Compound  Space group  Method  Result
BaMg2Si2  I4/mmm  r2SCAN meta-GGA  plasma frequency ωp 2.0 eV; ⟨v_F²⟩^(1/2) 0.49 ×10⁶ m/s; DOS at EF summed over both spin channels 0.15 per eV per atom; λe-ph 0.21; electron–phonon transport coupling constant λtr 0.24; phonon energy at 50% of the integrated transport EPC strength λtr 18 meV
Sc3Ge7  Cmmm  r2SCAN meta-GGA  plasma frequency ωp 4.7 eV; ⟨v_F²⟩^(1/2) 0.70 ×10⁶ m/s; DOS at EF summed over both spin channels 0.31 per eV per atom; λe-ph 0.52; electron–phonon transport coupling constant λtr 0.54; phonon energy at 50% of the integrated transport EPC strength λtr 16 meV
fluorite-type PtSn2  -  PBEsol + spin-orbit coupling  plasma frequency ωp 5.4 eV; ⟨v_F²⟩^(1/2) 0.85 ×10⁶ m/s; logarithmic average phonon frequency ω_log 9.5 meV; root-mean-square phonon energy ħω_2 weighted by electron–phonon coupling 12 meV; λ⟨(ħω)²⟩ 48 meV²; phonon energy at 50% of the integrated e-ph coupling strength λ 9.5 meV
MgZn2-type BaMg2  -  r2SCAN meta-GGA  a-axis plasma energy 3.5 eV; ħω_p,c 1.9 eV
Ag3Sn  Imm2  PBEsol + spin-orbit coupling  plasma frequency ωp 7.2 eV; ⟨v_F²⟩^(1/2) 1.15 ×10⁶ m/s; logarithmic average phonon frequency ω_log 9.0 meV; root-mean-square phonon energy ħω_2 weighted by electron–phonon coupling 11 meV; λ⟨(ħω)²⟩ 40 meV²; phonon energy at 50% of the integrated e-ph coupling strength λ 9.0 meV
D019 YAl3  P63/mmc  r2SCAN meta-GGA  plasma frequency ωp 4.5 eV; ⟨v_F²⟩^(1/2) 0.68 ×10⁶ m/s; logarithmic average phonon frequency ω_log 23 meV; root-mean-square phonon energy ħω_2 weighted by electron–phonon coupling 28 meV; λ⟨(ħω)²⟩ 210 meV²; phonon energy at 50% of the integrated e-ph coupling strength λ 26 meV
Sc2GeAs  Cmcm  r2SCAN meta-GGA  plasma frequency ωp 2.9 eV; ⟨v_F²⟩^(1/2) 0.45 ×10⁶ m/s; logarithmic average phonon frequency ω_log 18 meV; root-mean-square phonon energy ħω_2 weighted by electron–phonon coupling 21 meV; λ⟨(ħω)²⟩ 120 meV²; phonon energy at 50% of the integrated e-ph coupling strength λ 18 meV
C14 LuMg2  -  r2SCAN meta-GGA  plasma frequency ωp 4.0 eV; ⟨v_F²⟩^(1/2) 0.43 ×10⁶ m/s; DOS at EF summed over both spin channels 0.79 per eV per atom; λe-ph 0.32; electron–phonon transport coupling constant λtr 0.33; phonon energy at 50% of the integrated transport EPC strength λtr 8.9 meV
Ir4SiP  P4/mmm  PBEsol + spin-orbit coupling  plasma frequency ωp 7.5 eV; ⟨v_F²⟩^(1/2) 0.68 ×10⁶ m/s; DOS at EF summed over both spin channels 0.68 per eV per atom; λe-ph 0.40; electron–phonon transport coupling constant λtr 0.44; phonon energy at 50% of the integrated transport EPC strength λtr 16 meV
Pr2InGe2  P4/mbm  r2SCAN meta-GGA  plasma frequency ωp 3.4 eV; ⟨v_F²⟩^(1/2) 0.53 ×10⁶ m/s; logarithmic average phonon frequency ω_log 11 meV; root-mean-square phonon energy ħω_2 weighted by electron–phonon coupling 14 meV; λ⟨(ħω)²⟩ 93 meV²; phonon energy at 50% of the integrated e-ph coupling strength λ 11 meV
ErZn2  Imma  r2SCAN meta-GGA  plasma frequency ωp 4.4 eV; ⟨v_F²⟩^(1/2) 0.55 ×10⁶ m/s; DOS at EF summed over both spin channels 0.47 per eV per atom; λe-ph 0.43; electron–phonon transport coupling constant λtr 0.46; phonon energy at 50% of the integrated transport EPC strength λtr 11 meV
HfTi3N4  Pm-3m  r2SCAN meta-GGA  plasma frequency ωp 7.6 eV; ⟨v_F²⟩^(1/2) 0.74 ×10⁶ m/s; logarithmic average phonon frequency ω_log 28 meV; root-mean-square phonon energy ħω_2 weighted by electron–phonon coupling 36 meV; λ⟨(ħω)²⟩ 1100 meV²; phonon energy at 50% of the integrated e-ph coupling strength λ 25 meV